Simulation summary

compound & theory & remark & dissociation energy at 0 K [eV] \\
\hline
the gas-phase dissociation Rh(NH2)3⁻ → Rh(NH2)2 + NH2⁻ & ωB97M-V//ωB97X-D3(BJ) & not checked against measurements & 2.74 \\
unimolecular decomposition of the free NOI cation to O + NI⁺ & ωB97M-V//ωB97X-D3(BJ) & not checked against measurements; spin-contaminated & 6.26 \\
the gas-phase dissociation SnH2F2⁺ → SnHF2 + H⁺ & ωB97M-V//ωB97X-D3(BJ) & not checked against measurements & 4.78 \\
reaction AlH(OH$_{2}$)⁺(g) → Al(OH$_{2}$)(g) + H⁺(g) & ωB97M-V//ωB97X-D3(BJ) & not checked against measurements; a structure keeps a stray imaginary mode & 9.74 \\